DFT results

gaseous PdO(OH)⁺, triplet, cation of: hydroxooxopalladium by r2SCAN-D4//ωB97X-D3(BJ) => ΔE$_{el}$(triplet → quintet) 0.36 eV
P42/nmc-phase Hf$_{0.5}$Zr$_{0.5}$O$_2$ whose cation sites are 6.25% Ba and whose O sites are 3.12% vacant, the vacancies compensating the dopant, epitaxial constraint: polar phase (001), biaxial strain +2%, orientation of lowest energy for this phase, 1 SQS, Hf$_{15}$Zr$_{15}$Ba$_2$O$_{62}$ by r2SCAN (remark: the same calculation in r2SCAN+rVV10 missed its lab check; the tetragonal cell is distorted, and is tetragonal only on average) => orientationally averaged static dielectric constant, clamped cell 31.2, clamped static out-of-plane κ for a fourfold axis lying in the film plane 36.9, smallest principal component of the clamped static dielectric tensor 23.5, intermediate principal value of the clamped static dielectric tensor 31.9, largest principal static dielectric constant at fixed strain 38.2